DFT results

Q: What does PBEsol give for Li2CoSnS4 (Fmm2)?
A: The largest spin moment on one atom is 2.087 μB.

Q: What does PBE+D3 give for ordered ZnSn0.5Ge0.5N2 (Pc)?
A: The mean electron mass is 0.11 electron masses.